compound, symmetry, case, theory, result
Sn3NiIr2Sc3, P-62m, -, PBEsol, bulk modulus 136 GPa
Ti2Nb2In, C2/m, "(010) surface, 11.1 Å film", HSE06, density of states within about 0.2 eV of the Fermi level 0.849 states/eV per atom
Au5Ta, -, "(10-10)-oriented film, approximately 13 Å in thickness, {11-20}-oriented in the parent hexagonal frame, mercury in place of the outermost gold", HSE06, calculated band gap 0.00 eV
Al8Ni3, C2/m, "neutral vacant Ni site (next to 12 Al), periodic cell with 33 atoms", MVS, density of states within about 0.4 eV of the Fermi level 0.436 states/eV per atom